Computed values

| crystal | case | method | remark | core-level Si 2p binding-energy shift (relative to the mean line inside the Si) [eV] | initial-state part of the Si 2p shift (relative to the mean line inside the Si) [eV] | final-state (screening) part of the Si 2p shift (relative to the mean line inside the Si) [eV] |
|---|---|---|---|---|---|---|
| SiO2/Si(001) (model 3) | Si atom (bonded to 1 H at 1.47 Å and 3 O at 1.61 to 1.64 Å; 3.6 Å into the amorphous SiO2 from the interface) in a stack | PBEsol ΔSCF on HSE06 geometries | atoms' shifts narrowly missed their lab check; one small model of the interface; the frozen core made Si's shifts 12% too large in test molecules; includes this model's interface dipole | 3.40 | 1.11 | 2.29 |